{"compound": "ordered SnS0.2Se1.8", "space_group": "P3m1, #156", "method": "r2SCAN+D3(BJ)", "conduction-band effective mass [m0]": 0.35}
{"compound": "LaCu2BiO2Se2", "space_group": "Cmm2, #35", "method": "GGA-PBEsol", "conduction-band effective mass [m0]": 0.47}
{"compound": "PbHg4Te5", "space_group": "I-4m2, #119", "method": "r²SCAN", "remark": "doubtful: the gap is so narrow that the bands may be inverted", "conduction-band effective mass [m0]": 0.10}
{"compound": "Mo3S4Se2", "space_group": "Cm, #8", "system": "under an applied pressure of 2 GPa", "method": "rev-vdW-DF2", "remark": "doubtful", "conduction-band effective mass [m0]": 0.59}
{"compound": "MgSiSe3", "space_group": "C2/c, #15", "method": "r²SCAN", "conduction-band effective mass [m0]": 0.27}
{"compound": "copper(I) dicyanamide", "space_group": "Cmcm, #63", "system": "uniaxial strain ∥ [001]: +2%", "method": "HSE06+D3", "conduction-band effective mass [m0]": 0.43}
{"compound": "C6H4ClN3", "space_group": "P-1, #2", "system": "under an applied pressure of 0.5 GPa", "method": "rVV10", "conduction-band effective mass [m0]": 3.48}
{"compound": "InGa3Al4Se8", "space_group": "P3m1", "method": "r2SCAN+D3(BJ)", "conduction-band effective mass [m0]": 0.67}
{"compound": "tin disulfide", "space_group": "Fd-3m, #227", "method": "HSE", "conduction-band effective mass [m0]": 0.42}
{"compound": "nitrogen", "space_group": "P-1, #2", "system": "uniaxial strain ∥ [010]: +1.5%", "method": "rev-vdW-DF2", "conduction-band effective mass [m0]": 1.35}
{"compound": "Ti4Rh4Bi3As", "space_group": "P-43m, #215", "method": "r²SCAN", "conduction-band effective mass [m0]": 0.84}
{"compound": "Ba3Sc2Bi4", "space_group": "C2/m, #12", "system": "-1.5% equibiaxial strain in (100)", "method": "r²SCAN", "conduction-band effective mass [m0]": 1.74}